Calculated properties

hexagonal IrB in P6₃/mmc, hexagonal by r²SCAN → mean density of states in a window of roughly ±0.4 eV centred on EF 0.138 states/eV per atom
Pt2Ni3Sn4 in P3m1, neutral Sn-on-Pt antisite (8-fold site), 36-atom cell by r²SCAN → average outward breathing displacement of the defect's nearest neighbours 0.131 Å, maximum change in position of a host atom 0.213 Å
W3Mo in P4/mmm, neutral Mo-on-W antisite (next to 4 Mo and 4 W), 32-atom cell by HSE → mean density of states in a window of roughly ±0.4 eV centred on EF 0.353 states/eV per atom
monoclinic K₂YSbS₄ in P2/m, monoclinic, neutral antisite Y on the K sublattice (site 1 of 2), 32 atoms per supercell, pure elements as reference by r²SCAN+D3(BJ) → ΔEf 0.06 eV
V5Mo4Rh in P4/mmm, (101) surface, 11.9 Å film by GGA-PBEsol → surface energy γ 3.26 J/m^2
rhombohedral Al₆C₃N₂ in R3̄m, rhombohedral, In substituting for Al (next to 1 N), doped with 16.7% indium by AM05 → calculated occupied-unoccupied gap 0.000 eV
rhombohedral Ga₃B₂P₅ in R3m, rhombohedral, neutral Ga vacancy (site 1 of 3), 30 atoms per supercell, pure elements as reference by WC (remark: doubtful: it includes the strain energy of another functional's geometry) → ΔEf 2.26 eV
tetragonal SrMgPdGe₂ in I4̄m2, tetragonal, In substituting for Pd, substituted fraction x = 1/5 by WC (remark: doubtful: it includes the strain energy of another functional's geometry) → energy of substitution 0.65 eV
MnF2 in Pbcn, Co substituting for Mn, 1 in 8 by r²SCAN+rVV10 → total spin moment per cell 2 μ_B, highest spin magnetic moment among all atomic sites 4.375 μ_B
TaSnS4 in C2/m, sheet, 5 layers by mBEEF (remark: doubtful) → vacuum work function 6.03 eV
trigonal CdCo₂F₆ in P3̄1m, trigonal, (112̄0) facet, 10.3 Å thick by MACE-MPA-0 (machine-learned potential) → surface energy γ 0.46 J/m^2
triclinic ZrSnS₂Se₂ in P1̄, triclinic, Ga substituting for Sn, substituted fraction x = 1/4 by LDA → calculated occupied-unoccupied gap 0.000 eV